Simulation summary

crystal; space group; system; functional; result
orthorhombic Ti₂NbMo₃; Amm2; -; DFT-LDA; N(E) within ~0.2 eV of EF 0.918 states/eV per atom
(101) tetragonal ReCr₂O₆ surface; P4₂/mnm; 8.0 Å thick film; vdW-DF-C09; electron affinity χ 4.2 eV